[PBEsol] hafnium zirconium nitride HfZr4N5 [R-3m]: density = 8.69 g cm⁻³, decomposition energy ΔEd (compound minus competing phases) = 12 meV per atom, N(EF) = 0.37 per eV per atom
[PBEsol] NdIr3B2 [P6/mmm]: density = 15.23 g cm⁻³, decomposition energy ΔEd (compound minus competing phases) = 9 meV per atom, N(EF) = 0.42 per eV per atom